Crystal & Symmetry & Case & Theory & Remark & Result \\
\hline
a-In-Zn-O (cation ratio In:Zn = 1:5) & - & Zn atom (bonded to 4 O; 3.47 Å from the defect) at interstitial H (charge -1; as H on metal; nearest metals Zn at 1.7 Å, Zn at 1.7 Å, Zn at 2.9 Å, Zn at 3.1 Å and Zn at 3.2 Å) & r2SCAN & not checked against measurements; a learned potential made the glass; usually not the lowest form at this charge; without the cell's charged background, about 0.2 eV higher per unit of positive charge; with the core hole its sign may differ & Zn 1s binding energy shift without final-state effects, relative to the Zn average in the defect-free film 0.08 eV; initial-state Zn 1s core-level binding energy shift relative to the same atom in the defect-free structure 0.15 eV \\
SrTiO3 (amorphous) & - & reaction Ti-O + NH3 → Ti-NH2 + H-O of one molecule with one Ti-O bond, at one 1.98 Å bond picked for a low transition state and for a low product, with the attacked Ti bonded to 5 O, and the leaving O to 3 Ti and 1 Sr at angles of 96°, 107° and 156° to the bond & rev-vdW-DF2 on r2SCAN+rVV10 geometries & the same calculation in r2SCAN+rVV10 missed its lab check on reaction energies; a learned potential made the glass; other bonds change too; the search is unsure in glasses with a metal; the attacked bond doesn't fully break & reaction energy ΔE referenced to the isolated molecule and the bare glass, negative if favorable 0.16 eV \\
Si(100)-(2×1) with the dangling bond of every dimer atom saturated by one F & - & N atom (bonded to 2 C and Zr, and to Si of the surface) of intact adsorbed Zr(NMe2)4, surface coverage 0.85 nm⁻² & r2SCAN+rVV10 & at best metastable, as a reacted form is lower & smallest bond length d(N–C) 1.47 Å; d_max(N–C) 1.48 Å; d(N–Zr) 2.42 Å; distance from adsorbate N to the bonded surface Si atom 1.83 Å; height above the topmost non-hydrogen atom of the adsorbate-free surface 0.4 Å \\
fluorinated α-Al2O3(0001), with 15.3 F per nm² & - & ligand transfer F* + SnCl4 → Cl* + SnFCl3, which hands Cl to a top Al atom (originally bonded to 3 O and 3 F), 1.37 nm² cell & RPBE//r2SCAN+rVV10 & r2SCAN+rVV10 missed its lab check on barriers; a lower path may exist; a surface atom is also pulled from its site; the product has a lower form & overall energy barrier, desorption included (largest energy rise from any state to any later state) 2.40 eV \\
cubic AlAs & F-43m & screw-oriented perfect dislocation, Burgers vector 1/2⟨110⟩, line along ⟨110⟩, core structure: glide set, reconstructed with a double period, dipole array with cores 20 Å apart & r2SCAN & this method missed its lab check; the lowest core is split in two, so its energy depends on the cell; the structures' cores lie at unlike spacings & dislocation core energy difference from the r2SCAN lowest-energy core reconstruction 0.047 eV/Å \\
4H-SiC & - & Ga at the Si position complexed with Cl at the C position, 4H polytype, charge -1, spin 1/2, on the hexagonal site of C and the hexagonal site of Si, about C1 symmetry, nucleus: Si with 4 C at 1.88 to 1.89 Å and 1 Si at 2.64 Å, 2.64 Å from the atom with the most spin & PBEsol on HSE06 geometries & the isotropic part lacks core polarization & isotropic hyperfine interaction with the ²⁹Si nucleus -33.0 MHz; anisotropic HF interaction constant b for ²⁹Si (defined by A∥ = a + 2b) -1.24 MHz \\
atomic H adsorbed on Mo(321) precovered with 5.4 I per nm² & - & 1.11 nm² cell & optB88-vdW//rev-vdW-DF2 & the same calculation in rev-vdW-DF2 missed its lab check on clean surfaces & E_f [reference species: H2(g)] -0.50 eV; shift in adsorption energy vs. the clean surface (positive if weaker) 0.26 eV \\
α-quartz SiO2 & P3_221 & Ga at the Si position complexed with B at the Si position, charge-state-specific ground-state geometry & r2SCAN & the supercell may bias an open shell's anisotropy; not checked against measurements & slope of defect formation energy vs. (001) biaxial tensile strain, charge state -1, Fermi level at VBM 6 meV/%; strain derivative of the defect formation energy for uniaxial stress along [100] (tensile strain positive), charge state -1, EF at the VBM, minimum over defect orientations -22 meV/%; formation energy change per unit tensile strain under [100] uniaxial stress, highest value over orientations, q = -1, EF at the valence band maximum 30 meV/% \\
gas-phase reaction ScBr3 → ScBr2 + Br & - & - & a collision-limit estimate on CCSD(T)//PBE0-D3(BJ) & not checked against measurements; the program warned about an electronic state & upper-limit estimate of log10(k∞ / s⁻¹) at T = 200 °C -33.4 \\
Mg diffusion along the coincidence interface of Cu(111) with Ta-terminated WC-type TaN(0001) & - & 4:3 heterointerface supercell, azimuthal angle 30°, misfit strain of -0.6% and -0.6% accommodated in TaN & r2SCAN & this method missed its lab check; an idealized interface & Mg_Cu–V_Cu pair migration barrier along [-101] 0.91 eV; Mg_Cu–V_Cu pair migration barrier along [1-21] 0.91 eV \\
pre-reactive complex for the protonolysis reaction MoO(CH3O)3Cl + CH3OH → MoO(CH3O)4 + HCl in the gas phase & - & calculated as a singlet & ωB97X-D3(BJ) & - & S_rel (298 K, 1 bar, separated reactants as zero) -167.7 J/(mol K); overall charge on the first reactant's atoms by Hirshfeld (stockholder) partitioning -0.12 e \\
amorphous In-Ga oxide (In:Ga = 1:2) & - & O atom (bonded to 3 Ga; 2.39 Å from the defect) at interstitial H (charge -1; as H on metal; nearest metals Ga at 1.6 Å, Ga at 2.2 Å, Ga at 2.6 Å, In at 2.8 Å and Ga at 3.1 Å) & r2SCAN & such values missed their lab check; a learned potential made the glass; usually not the lowest form at this charge & oxygen-17 quadrupolar coupling C_Q 4.86 MHz; EFG asymmetry parameter η 0.84 \\
cubic Al8SbAs7 & F-43m & Ge at the Sb position, ordered phase of the alloy & HSE06 & - & distance between Ge and its nearest neighbor Al in the 0 charge state 2.43 Å; distance of the Ge atom from the lattice site, charge 0 0.07 Å; distance between Ge and its nearest neighbor Al in the -1 charge state 2.41 Å; distance of the Ge atom from the lattice site, charge -1 0.01 Å \\
hydrogen interstitial (H_i) in amorphous In-W oxide with In:W = 14:1 & - & 156-atom model no. 6 & HSE06 & a learned potential made the glass; not checked against measurements; the RPA puts such levels lower in energy & conduction band minimum minus the (+1/-1) transition level from the lowest formation energy over sites in each charge state (only the hydride included for -1) -1.26 eV; energy of the conduction band minimum relative to the (+1/-1) transition level, between each charge state's most favourable site -1.00 eV \\
transfer of one hydrogen atom from CH3CH2OH* to the surface, leaving CH3CHOH*, on Ir(111) initially covered with 1.9 EtCp groups/nm² & - & slab cell with a surface area of 1.61 nm² & harmonic transition-state theory on optB88-vdW//rev-vdW-DF2 & the same calculation in rev-vdW-DF2 missed its lab check on clean surfaces' barriers & log10 of the forward rate constant in s⁻¹ at 200 °C 4.9; log10 of the forward rate constant in s⁻¹ at 300 °C 6.2; log10 of the forward rate constant in s⁻¹ at 400 °C 7.1; log10 of the reverse rate constant in s⁻¹ at 300 °C, per site at unit coverages 7.4 \\
the aqueous equilibrium [VO(C6H7O7)(OH)(H2O)]⁺ ⇌ [VO(C6H6O7)(OH)(H2O)] + H⁺ & - & ligand, in any protonation state: citrate & LC-ωPBE-D3(BJ)/SMD//B3LYP-D4 with no outer waters and a literature proton hydration energy & the same calculation in ωB97M-V/SMD missed its lab check; the method's mean absolute error on like measurements is 4.1 log units & dissociation constant (pKa, 25 °C) -4.7 \\